Calculated properties

formula & space group & functional & volume per atom [A^3/atom] \\
\hline
Sr6La2Al5Ta3O24 & R-3m & DFT-r2SCAN & 11.6 \\